DFT results

1. RbK3N4F2 (Cm), at 15 GPa: r2SCAN+SOC volume 14.2 Å³/atom